Calculated properties

Calculations on Hf4C3N (I4/mmm) with r2SCAN yield a net magnetization of 0.0 μB per atom. With r2SCAN, we obtain for Dy6RuCd5 (Cmmm) (remark: 4f moments left out) a net magnetization of 0.0 μB per atom. Calculations on Cu6InO8 (Fm-3m) with r2SCAN yield a net magnetization of 0.1 μB per atom. With r2SCAN, we obtain for TlSr2La2Ni2O9 (Fmm2) a net magnetization of 0.0 μB per atom. With PBE0, we obtain for Zr3SiO8 (I-42m) a net magnetization of 0.0 μB per atom. Calculations on zircon-type ScAsO₄ (I4₁/amd) with r2SCAN yield a net magnetization of 0.0 μB per atom. With r2SCAN+rVV10, we obtain for Ni₂Te₄I (C2) (remark: the magnetic order is undecided) a net magnetization of 0.1 μB per atom. With r2SCAN+rVV10, we obtain for VSe₂ (P6₃/mmc) (remark: the magnetic order is undecided) a net magnetization of 0.0 μB per atom. With optB86b-vdW, we obtain for skippenite (Bi2TeSe2) (R-3m) a net magnetization of 0.0 μB per atom. With r2SCAN+rVV10, we obtain for InPb₆Te₈ (R-3) a net magnetization of 0.0 μB per atom. With PBEsol, we obtain for Cr3Si-type OsNb₃ a net magnetization of 0.0 μB per atom. With r2SCAN, we obtain for BiAl₁₈Ni₉Mn₈ (C2/m) (remark: the magnetic order is undecided) a net magnetization of 0.7 μB per atom.